Simulation summary

| compound | symmetry | system | method | result |
|---|---|---|---|---|
| SnGeSi₂O₈ | C2 | +2.4% biaxial strain in the (100) plane | MACE-MPA-0 (machine-learned potential) | strain energy 2.652 meV atom⁻¹; average in-plane normal stress (+ tensile, − compressive) 1.081 GPa |
| Ta₃AlC₂ MAX phase | - | +1% biaxial strain in the (0001) plane | PET-OMAD-S (machine-learned potential) | strain energy 2.541 meV atom⁻¹; average in-plane normal stress (+ tensile, − compressive) 3.009 GPa |
| Ba3Sn2 | P43212 | -1% uniaxial strain along [001] | GGA-PBEsol | strain energy 0.636 meV atom⁻¹; stress along the uniaxial loading direction (positive for tension) -0.506 GPa |
| wurtzite CdTe | P63mc | +2.25% shear strain between [0001] and [1-100] | PET-OMat-S (machine-learned potential) | strain energy 0.577 meV atom⁻¹; τ 0.239 GPa |
| beta-CsPbI₃ | - | -2% biaxial strain in the (001) plane | PET-MAD-S 1.6+D3(BJ) (machine-learned potential) | strain energy 4.397 meV atom⁻¹; average in-plane normal stress (+ tensile, − compressive) -0.792 GPa |
| Mg3P2 | P-3m1 | -0.5% biaxial strain in the (0001) plane | GGA-PBE | strain energy -1.158 meV atom⁻¹; average in-plane normal stress (+ tensile, − compressive) -0.902 GPa |
| Na₆Cl₅Br | Cmmm | -1% biaxial strain in the (010) plane | GGA-PBE | strain energy 1.141 meV atom⁻¹; average in-plane normal stress (+ tensile, − compressive) -0.569 GPa |
| WZ InP | - | +1.6% uniaxial strain along [1-100] | GGA-PBEsol | strain energy 1.753 meV atom⁻¹; stress along the uniaxial loading direction (positive for tension) 1.416 GPa |
| antifluorite Na₂O | - | +0.8% biaxial strain in the (110) plane | GGA-PBEsol | strain energy 0.455 meV atom⁻¹; average in-plane normal stress (+ tensile, − compressive) 0.767 GPa |
| CoNi₂Cu₄ | Imm2 | +2.25% uniaxial strain along [010], other dimensions held | MACE-MPA-0 (machine-learned potential) | strain energy 3.484 meV atom⁻¹; stress along the uniaxial loading direction (positive for tension) 4.245 GPa |
| gray selenium (Se) | - | +0.8% biaxial strain in the (10-10) plane | PBE+D3(BJ) | strain energy 0.463 meV atom⁻¹; average in-plane normal stress (+ tensile, − compressive) 0.545 GPa |
| Mg₃Cd₃Zn₂O₈ | Pmm2 | +1.5% biaxial strain in the (001) plane | MACE-MPA-0 (machine-learned potential) | strain energy 3.649 meV atom⁻¹; average in-plane normal stress (+ tensile, − compressive) 3.412 GPa |
| Ba₆GeN₂Te | P6̄m2 | -1% biaxial strain in the (0001) plane | GGA-PBE | strain energy 1.437 meV atom⁻¹; average in-plane normal stress (+ tensile, − compressive) -0.656 GPa |
| HfNb₄C₂N₃ | R3m | +1.6% biaxial strain in the (0001) plane, other dimensions held | PET-OMat-S (machine-learned potential) | strain energy 10.40 meV atom⁻¹; average in-plane normal stress (+ tensile, − compressive) 8.874 GPa |
| SiBr3 | C2/m | +2.25% shear strain between [100] and [010] | CHGNet 0.3.0+D3(BJ) (machine-learned potential) | strain energy 0.153 meV atom⁻¹; τ 0.075 GPa |
| NaAlAsI | Fmmm | +1% biaxial strain in the (010) plane, other dimensions held | GGA-PBE | strain energy 0.719 meV atom⁻¹; average in-plane normal stress (+ tensile, − compressive) 0.539 GPa |
| Ge₅Si₂C | P3m1 | -1.5% uniaxial strain along [11-20] | MACE-MPA-0 (machine-learned potential) | strain energy 1.369 meV atom⁻¹; stress along the uniaxial loading direction (positive for tension) -1.453 GPa |
| Mg₃GaAlO₆ | R3m | +0.5% uniaxial strain along [0001] | r²SCAN | strain energy 0.193 meV atom⁻¹; stress along the uniaxial loading direction (positive for tension) 1.139 GPa |
| MoSi₃C₄ | Cm | -3% uniaxial strain along [001] | GGA-PBE | strain energy 10.33 meV atom⁻¹; stress along the uniaxial loading direction (positive for tension) -9.731 GPa |
| B1 AgCl | - | +2.4% biaxial strain in the (111) plane, other dimensions held | GFN1-xTB (tight binding) | strain energy 9.454 meV atom⁻¹; average in-plane normal stress (+ tensile, − compressive) 2.742 GPa |
| zinc-blende GaN | F-43m | +0.8% biaxial strain in the (001) plane | GGA-PBE | strain energy 1.148 meV atom⁻¹; average in-plane normal stress (+ tensile, − compressive) 1.910 GPa |
| cristobalite-type GeO₂ | P4₁2₁2 | -0.8% biaxial strain in the (110) plane | MACE-MPA-0 (machine-learned potential) | strain energy 0.255 meV atom⁻¹; average in-plane normal stress (+ tensile, − compressive) -0.317 GPa |
| W₃MoO₁₂ | P4 | +2% uniaxial strain along [001], other dimensions held | SevenNet-0 (machine-learned potential) | strain energy 3.057 meV atom⁻¹; stress along the uniaxial loading direction (positive for tension) 3.206 GPa |
| beta-tridymite SiO2 | P63/mmc | -3% uniaxial strain along [1-100], other dimensions held | Tersoff (force field) | strain energy 7.356 meV atom⁻¹; stress along the uniaxial loading direction (positive for tension) -4.310 GPa |